Calculated properties

With PBE0-D3(BJ)//ωB97X-D3(BJ), we obtain for the gas-phase ion-pair formation e⁻ + Hf(NHMe)(NMe2)3 → Hf(NHMe)(NMe2)2⁺ + NMe2⁻ + e⁻ (remark: not checked against measurements) a thermochemical onset at 0 K of 8.83 eV.
With B2GP-PLYP-D3(BJ)//ωB97X-D3(BJ), we obtain for e⁻ + Nb(iPr)Cl$_{4}$ → NbCl$_{4}$⁺ + iPr + 2 e⁻ (gas-phase DI) (remark: not checked against measurements) a thermochemical onset at 0 K of 9.19 eV.
With CCSD(T)//ωB97X-D3(BJ), we obtain for the gas-phase ion-pair formation e⁻ + Te(NH2)(OtBu) → Te(NH2)⁻ + OtBu⁺ (rearranged) + e⁻ (remark: not checked against measurements) a thermochemical onset at 0 K of 6.82 eV.
Calculations on the gas-phase dissociative ionization e⁻ + Pt(OH)(acac) → Pt(acac) + OH⁺ + 2 e⁻ (acac: acetylacetonato) with r2SCAN-D4//ωB97X-D3(BJ) (remark: not checked against measurements) yield a thermochemical onset at 0 K of 16.77 eV.